Computed values

[r2SCAN meta-GGA] InGaZnO4 (amorphous), Ga atom (bonded to 4 O; 2.40 Å from the defect) at interstitial H (charge -1; as a hydroxyl; nearest metals Ga at 2.4 Å, Ga at 2.5 Å, Zn at 2.8 Å, Ga at 2.9 Å and Ga at 3.1 Å) (remark: such values missed their lab check; a learned potential made the glass; metals trap two of the electrons, and in HSE06 such forms are almost never as stable as charge +1): quadrupole coupling C_Q of ⁷¹Ga = 19.2 MHz, field-gradient asymmetry η = 0.72